formula, space group, system, method, result, experimental value
Ca₅Si₃, "I4/mcm, No. 140", -, DFT-r2SCAN, crystallographic density D_x 2.19 g/cm3; E_hull (compound itself excluded from the hull) -4 meV atom⁻¹; energy of cohesion 3.62 eV atom⁻¹; electronic DOS g(E_F) 0.25 per eV per atom, "density = 2.22 g/cm³ (Cr5B3 type, single crystal, X-ray density)"
PbSnO4, P3121, -, DFT-r2SCAN, average volume per atom 16.5 Å^3/atom, -
Sr₂PtGa, "R3m, No. 160", -, rev-vdW-DF2, net spin moment 0.00 μB/atom, -
Ga2SiTe, P-4m2, carriers: electrons, "a model fitted to full electron-phonon transport (PBEsol, on bands fitted to HSE06's, with spin-orbit coupling)", "n-type PF_max (averaged over directions, model fitted to full electron-phonon matrix elements) 13 μW/(cm K²)", -
Fe3Co, P4/mmm, -, "Meep, on r2SCAN", ER of the wire-grid polarizer (WGP) at 248 nm 21.7 dB; wire-grid transmittance T at λ = 248 nm 51 %, -
Zn₅Se₄S, "I4̄, No. 82", -, r2SCAN+rVV10, average volume per atom 21.8 Å^3/atom, -
tetragonal spinel CuRh₂O₄, -, -, DFT-r2SCAN, modulus of rigidity (G) 48 GPa; Young's modulus E 132 GPa, -
ZrGeTe, "P4/nmm, No. 129", -, rev-vdW-DF2, crystallographic density D_x 7.44 g/cm3; E_hull (compound itself excluded from the hull) -64 meV atom⁻¹; electronic DOS g(E_F) 0.21 per eV per atom, "density = 7.51 g/cm³ (tetragonal, directly measured, not X-ray)"